First-principles data

formula  case  theory  remark  direct multiphonon-emission cross section for valence-band hole capture at 300 K, q = +2 [cm²]
monoclinic HfO2  C_i defect, M_tot = 1 μ_B at q = +3, M_tot = 0 μ_B at q = +2, metastable state at q = +2  HISS + one-dimensional multiphonon theory with HSE06 coupling  one charge is never the lowest (negative U); the host also self-traps holes; the repulsion is overstated; depends on where the coupling is taken; such values missed their lab check badly, and real capture can be far faster  3.5e-21